compound	system	theory	CBM depth below vacuum [eV]
zinc monoxide	slab cut parallel to the (10-10) plane, thickness ≈ 11 Å, Mg substituted for the outermost Zn	HSE06@PBE	3.82